Simulation summary

## MnCu₃Sb₂ [P4mm, tetragonal]
MACE-MPA-0 (machine-learned potential) results
frequency of the lowest Γ-point optical mode (negative values denote imaginary frequencies): 67.89 cm^-1

## SnGeF₈ [C2/m, monoclinic]
PET-MAD-S 1.6+D3(BJ) (machine-learned potential) results
frequency of the lowest Γ-point optical mode (negative values denote imaginary frequencies): -165.4 cm^-1

## magnesium peroxide [Pa-3, cubic], biaxial ε_∥ = +1%, (110) plane
LDA results
frequency of the lowest Γ-point optical mode (negative values denote imaginary frequencies): 218.7 cm^-1
direction-averaged optical dielectric constant: 3.012
directionally averaged long-wavelength refractive index: 1.736

## Al₃In₂P₄As [R3m, rhombohedral]
r2SCAN results
frequency of the lowest Γ-point optical mode (negative values denote imaginary frequencies): 45.45 cm^-1
direction-averaged optical dielectric constant: 8.304
directionally averaged long-wavelength refractive index: 2.882
refractive index difference n_e − n_o: 0.036

## Li2SiO3 [Cmc21], -2.4% biaxial strain in the (100) plane, other dimensions held
LDA results
frequency of the lowest Γ-point optical mode (negative values denote imaginary frequencies): 214.7 cm^-1
direction-averaged optical dielectric constant: 2.775
directionally averaged long-wavelength refractive index: 1.666
observed: unstrained Li2SiO3 (Cmc21): refractive index = 1.61 (at 589 nm, greatest principal value)

## germanium monoselenide, isolated sheet
PW91 results
frequency of the lowest Γ-point optical mode (negative values denote imaginary frequencies): 73.08 cm^-1

## Ca3SiTe [P-6m2]
PBEsol results
frequency of the lowest Γ-point optical mode (negative values denote imaginary frequencies): 43.07 cm^-1

## Hg₅CdTe₆ [Pm, monoclinic]
PBE results
frequency of the lowest Γ-point optical mode (negative values denote imaginary frequencies): 18.39 cm^-1

## Al₄NiPt₂Co [I4mm, tetragonal]
PET-OMat-S (machine-learned potential) results
frequency of the lowest Γ-point optical mode (negative values denote imaginary frequencies): 85.43 cm^-1

## CdPbI₄ [P3m1, trigonal]
PET-OMat-S+D3(BJ) (machine-learned potential) results
frequency of the lowest Γ-point optical mode (negative values denote imaginary frequencies): 15.66 cm^-1

## Ti₂SrB₂O₇ [R32, rhombohedral]
MACE-MPA-0+D3(BJ) (machine-learned potential) results
frequency of the lowest Γ-point optical mode (negative values denote imaginary frequencies): 33.69 cm^-1

## carbon, isolated sheet, +3% uniaxial strain along the shortest lattice vector, other dimensions fixed
LDA results
frequency of the lowest Γ-point optical mode (negative values denote imaginary frequencies): 895.3 cm^-1